Calculated properties

| Formula | Space group | expt. | Method | Result |
|---|---|---|---|---|
| LaNbO4 | P2/c | LaNbO4 (C2/c): refractive index = 2.2 (at 589 nm, greatest principal value) | r2SCAN shifted to the HSE06 gap | refractive index n (λ → ∞) 2.09; electronic dielectric constant 4.39; real refractive index (589 nm) 2.14; Δn(λ → ∞) 0.133; birefringence at a wavelength of 589 nm 0.147; Abbe coefficient 35 |
| GdMgAg | P-62m | - | DFT (r2SCAN) | calculated band gap E_g 0.0 eV |
| La2WO6 | C2/c | - | DFT (r2SCAN) | calculated smallest direct gap including spin–orbit coupling (SOC) 3.43 eV |
| KLi2LaCl6 | R3 | - | r2SCAN+SOC | SOC-induced valence-band spin splitting 11 meV; valence-band spin-splitting constant 0.10 eV Å; conduction-electron spin splitting 8 meV |